With HSE06-D3(BJ) on r²SCAN+rVV10 geometries, we obtain for a bilayer of GaSe-type GaInS2 (S-In-Ga-S from the bottom) on HfSe2 midway between AbC AccA and AbC BaaB stacking (registry given bottom first, anions in caps, strained to a shared lattice constant a) (remark: not checked against measurements; sensitive to the layer spacing, which this method didn't relax) an energy relative to AbC AccA stacking of 28.55 meV per unit cell.